Calculated properties

compound & space group & functional & remark & alloy formation enthalpy from the Pm-3m parent compounds LiAg and CaAg [meV atom⁻¹] \\
\hline
Ag3 Ca2 Li1 & P-3m1 & PBE & doubtful: the cell and its end members may not have kept one structure & 41.58 \\